DFT results

Formula; Space group; Case; Functional; Result
ε-Au3In; -; +2.25% biaxial strain in the (001) plane; MACE-MPA-0 (machine-learned potential); "elastic strain energy 3.708 meV per atom; average in-plane stress (tensile positive) 1.339 GPa"
CoCu6Al7; P2/m, No. 10; -1.5% biaxial strain in the (001) plane; GGA-PBEsol; "elastic strain energy 3.420 meV per atom; average in-plane stress (tensile positive) -2.939 GPa"
CsGeO6Cl; P312; +1.6% uniaxial strain along [11-20]; r²SCAN; "elastic strain energy 1.631 meV per atom; stress along the uniaxial loading direction (positive for tension) 2.432 GPa"
Ba3SrMg2Si4O14; Cm, No. 8; +1% uniaxial strain along [010]; r²SCAN; "elastic strain energy 0.519 meV per atom; stress along the uniaxial loading direction (positive for tension) 1.297 GPa"